Q: What does PBEsol give for CrRuIr₂ (P4/mmm)?
A: The B_0 is 339 GPa.

Q: What does r²SCAN give for Cs₂TiF₂Br₄ (C2/m)?
A: The E_onset (α = 10 μm⁻¹) is 2.307 eV, the R at 589 nm is 14.22 %, the real refractive index (589 nm) is 2.209, the k at 589 nm is 0.064, the real refractive index (193 nm) is 1.615 and the k at 193 nm is 0.956.

Task: estimate the PET-MAD-S 1.6 (machine-learned potential) result for Zr3Ru (Pm-3n).
Answer: volume 19.9 Å3/atom

Task: estimate the PET-MAD-S 1.6 (machine-learned potential) result for HfTi₃Si₂Ge₂ (Pm) ([001] axis strained uniaxially by +1.5%).
Answer: volume 16.1 Å3/atom